DFT results

At the DFT-r2SCAN level, monoclinic Tm2V61C60H3 (C2/m, no. 12) (remark: 4f moments left out) shows a total magnetic moment per atom of 0.00 μ_B/atom.

At the r2SCAN+rVV10 level, orthorhombic Li2Sr4BiAsTe2 (Pmmn, no. 59) shows a total magnetic moment per atom of 0.00 μ_B/atom.

According to r2SCAN+rVV10, orthorhombic CsScTe3 (Cmcm, no. 63) has a total magnetic moment per atom of 0.00 μ_B/atom.

According to r2SCAN+U, triclinic Pb2Y2Bi4O11 (P1, no. 1) has a total magnetic moment per atom of 0.00 μ_B/atom.